DFT results

With HSE06@PBE, we obtain for a sheet of InTe (on the lattice of InSe) a valence band maximum below the vacuum level of 5.34 eV.

Calculations on a two-dimensional crystal of TlI (+6% in-plane biaxial strain) with PBE0@PBE yield a valence band maximum below the vacuum level of 6.52 eV.

With PBE+SOC, we obtain for a two-dimensional crystal of ordered W<sub>0.5</sub>Mo<sub>0.5</sub>Se<sub>2</sub> (+1% in-plane biaxial strain) a valence band maximum below the vacuum level of 5.13 eV.

Calculations on a sheet of Sc2SeTe2 (-2.4% uniaxial strain in its plane, at right angles to a shortest lattice vector) with DFT (PBE) (remark: doubtful) yield a valence band maximum below the vacuum level of 5.25 eV.

With HSE06@PBE, we obtain for a two-dimensional crystal of ordered SnS<sub>0.5</sub>Se<sub>0.5</sub> (ε<sub>xx</sub> = +2.4%, other strain components zero, x ∥ shortest lattice vector) a valence band maximum below the vacuum level of 4.60 eV.

With DFT (PBE), we obtain for a two-dimensional crystal of CrGeTe<sub>3</sub> (+1.2% in-plane biaxial strain) a valence band maximum below the vacuum level of 5.00 eV.

Calculations on a two-dimensional crystal of ordered VS<sub>1.5</sub>Se<sub>0.5</sub> with HSEsol (remark: doubtful: this k-mesh is coarse for a metal) yield a valence band maximum below the vacuum level of 6.52 eV.

With DFT (r2SCAN), we obtain for a sheet of BiSbTe3 a valence band maximum below the vacuum level of 5.36 eV.

Calculations on a two-dimensional crystal of BiSb<sub>3</sub>Se<sub>6</sub> (+0.75% in-plane biaxial strain) with HSE06@PBE yield a valence band maximum below the vacuum level of 5.76 eV.

Calculations on a two-dimensional crystal of ordered AlSe<sub>0.5</sub>S<sub>0.5</sub> with revPBE (remark: doubtful) yield a valence band maximum below the vacuum level of 5.97 eV.

Calculations on a two-dimensional crystal of GeS<sub>2</sub> (+1.5% in-plane uniaxial strain perpendicular to the shortest lattice vector) with DFT (r2SCAN) yield a valence band maximum below the vacuum level of 5.95 eV.

Calculations on a sheet of GeGaSbTe4 (+1.2% biaxial strain in its plane) with DFT (PBE) (remark: doubtful) yield a valence band maximum below the vacuum level of 5.08 eV.

Calculations on a two-dimensional crystal of Sn<sub>2</sub>TiZrS<sub>8</sub> (+3% in-plane biaxial strain) with DFT (LDA) yield a valence band maximum below the vacuum level of 6.83 eV.

With LAK, we obtain for a two-dimensional crystal of MoSe<sub>2</sub> (+2% in-plane biaxial strain) a valence band maximum below the vacuum level of 5.60 eV.

Calculations on a sheet of Cu2WS2Se2 (-0.8% biaxial strain in its plane) with PW91 (remark: doubtful) yield a valence band maximum below the vacuum level of 5.47 eV.

Calculations on a two-dimensional crystal of TiSSe (with the lattice vectors of SnSSe) with HSE06+SOC (remark: doubtful) yield a valence band maximum below the vacuum level of 6.18 eV.

Calculations on a sheet of InSb3Se6 with DFT (PBEsol) (remark: doubtful) yield a valence band maximum below the vacuum level of 5.25 eV.

Calculations on a two-dimensional crystal of AlN with DFT (PBEsol) yield a valence band maximum below the vacuum level of 5.42 eV.

With DFT (PBEsol), we obtain for a sheet of WMoS4 (+1% uniaxial strain in its plane, at right angles to a shortest lattice vector) a valence band maximum below the vacuum level of 5.86 eV.

Calculations on a two-dimensional crystal of W<sub>3</sub>S<sub>5</sub>Se (uniaxial ε = +2.25% along the shortest lattice translation) with HSE06@PBE (remark: doubtful) yield a valence band maximum below the vacuum level of 5.65 eV.

Calculations on a two-dimensional crystal of MoS<sub>2</sub> (+0.8% in-plane uniaxial strain perpendicular to the shortest lattice vector) with DFT (PBE) yield a valence band maximum below the vacuum level of 5.93 eV.

Calculations on a sheet of WMoTe4 (+2.4% biaxial strain in its plane) with HSE03 yield a valence band maximum below the vacuum level of 5.11 eV.

With DFT (PBEsol), we obtain for a sheet of In5GaSe6 (+0.75% biaxial strain in its plane) (remark: doubtful) a valence band maximum below the vacuum level of 5.93 eV.

With PBE+D3, we obtain for a two-dimensional crystal of As a valence band maximum below the vacuum level of 4.14 eV.